DFT results

Formula & Space group & Case & Functional & Electron affinity χ [eV] \\
\hline
AuKO₂(1 0 0) slab & Cmcm, orthorhombic & thickness t = 4.3 Å & DFT-HSE06 & 1.00 \\